Computed values

With DFT-HSE06, we obtain for the Mg_Si defect in 3C-SiC (net spin 3 μB at charge +1 and 2 μB at charge 0) (remark: such values missed their lab check) an emission bandwidth at 0 K for electron capture by a center of charge +1 of 0.38 eV.
Calculations on the W_Hf–Hᵢ center in ordered Hf₀.₅Zr₀.₅O₂ [No. 7] (net spin 1 μB at charge -2 and 0 μB at charge -3, in a metastable form at charge -3) with HISS (remark: the host also self-traps holes; such values missed their lab check) yield a PL FWHM (0 K, hole capture, initial charge -3) of 0.48 eV.
With DFT-HSE06, we obtain for the Pt_Ga defect in GaP (net spin 2 μB at charge +1 and 3 μB at charge 0) (remark: the spin is unsure; such values missed their lab check) an emission bandwidth at 0 K for electron capture by a center of charge +1 of 0.14 eV and a PL FWHM (0 K, hole capture, initial charge 0) of 0.12 eV.
With DFT-r2SCAN, we obtain for the Hf_Si–Oᵢ center in beta-Si₃N₄ [No. 176] (net spin 1 μB at charge -1 and 0 μB at charge -2, in a metastable form at charge -2) (remark: one charge is never the lowest (negative U); such values missed their lab check) an emission bandwidth at 0 K for electron capture by a center of charge -1 of 0.64 eV and a PL FWHM (0 K, hole capture, initial charge -2) of 0.45 eV.
Calculations on the Zn_Al–V_N center in AlN (net spin 0 μB at charge +2 and 1 μB at charge +1) with HISS (remark: such values missed their lab check) yield an emission bandwidth at 0 K for electron capture by a center of charge +2 of 0.56 eV.
With DD-r2SCAN, we obtain for Mg on Zn's site next to a vacancy of In in InGaZnO4 [P2/m] (with its cations ordered, on the In site with 6 O neighbours at a mean 2.19 Å, net spin 1 μB at charge -2 and 0 μB at charge -3) (remark: the same atoms are lower as another defect; the pair isn't bound at some charges; such values missed their lab check) a PL FWHM (0 K, hole capture, initial charge -3) of 0.50 eV.
With HISS, we obtain for a vacancy of Al in theta-Al2O3 [C2/m] (on the Al site with 4 O neighbours at a mean 1.77 Å, net spin 3 μB at charge 0 and 2 μB at charge -1) (remark: the spin is unsure; such values missed their lab check) an emission bandwidth at 0 K for electron capture by a center of charge 0 of 0.88 eV.
With DFT-r2SCAN, we obtain for the Ba_Hf–F_O center in monoclinic HfO₂ (on the O site with 3 Hf neighbours at a mean 2.08 Å, net spin 1 μB at charge -2 and 0 μB at charge -3) (remark: it has rearranged away from the named sites; one charge is never the lowest (negative U); one charge would lose its carrier to a band; the host also self-traps holes; such values missed their lab check) a PL FWHM (0 K, hole capture, initial charge -3) of 0.47 eV.
With DFT-HSE06, we obtain for copper incorporated on the boron sublattice in BN (boron nitride) [F-43m] (total spin moment of 1 μB in the -1 charge state and 0 μB in the -2 charge state) (remark: such values missed their lab check) an emission bandwidth at 0 K for electron capture by a center of charge -1 of 0.55 eV and a PL FWHM (0 K, hole capture, initial charge -2) of 0.55 eV.
Calculations on Mn on Ga's site next to a vacancy of N in wurtzite GaN [P63mc] (net spin 3 μB at charge +2 and 4 μB at charge +1) with DD-r2SCAN (remark: such values missed their lab check) yield an emission bandwidth at 0 K for electron capture by a center of charge +2 of 0.45 eV.
Calculations on the V_O defect in bromellite (BeO) (net spin 0 μB at charge +2 and 1 μB at charge +1) with DD-r2SCAN (remark: such values missed their lab check) yield an emission bandwidth at 0 K for electron capture by a center of charge +2 of 0.91 eV and a PL FWHM (0 K, hole capture, initial charge +1) of 0.98 eV.
With HISS, we obtain for the Bi_Si–Clᵢ center in Si (net spin 1 μB at charge +1 and 0 μB at charge 0) (remark: it has rearranged away from the named sites; one charge is never the lowest (negative U); the pair isn't bound at some charges; such values missed their lab check) an emission bandwidth at 0 K for electron capture by a center of charge +1 of 0.08 eV and a PL FWHM (0 K, hole capture, initial charge 0) of 0.08 eV.
Calculations on Fe on Y's site in cubic Y2O3 [Ia-3] (on the Y site with 6 O neighbours at a mean 2.28 Å, net spin 3 μB at charge +2 and 4 μB at charge +1) with DD-r2SCAN (remark: such values missed their lab check) yield an emission bandwidth at 0 K for electron capture by a center of charge +2 of 0.61 eV.
Calculations on B on Si's site next to Ge on Si's site in alpha-quartz SiO2 [P3221] (net spin 1 μB at charge -2 and 0 μB at charge -3, in a metastable form at charge -2) with DD-r2SCAN (remark: it has rearranged away from the named sites; one charge is never the lowest (negative U); the pair isn't bound at some charges; an unsure charge correction; such values missed their lab check) yield an emission bandwidth at 0 K for electron capture by a center of charge -2 of 0.71 eV and a PL FWHM (0 K, hole capture, initial charge -3) of 0.66 eV.
Calculations on the Co_Ti defect in anatase TiO₂ (net spin 2 μB at charge +1 and 1 μB at charge 0) with DD-r2SCAN (remark: the same atoms are lower as another defect; a lower electronic state was found; such values missed their lab check) yield an emission bandwidth at 0 K for electron capture by a center of charge +1 of 0.52 eV.
With HISS, we obtain for the Os_Cd defect in CdTe (net spin 0 μB at charge +2 and 1 μB at charge +1) (remark: such values missed their lab check) an emission bandwidth at 0 K for electron capture by a center of charge +2 of 0.12 eV.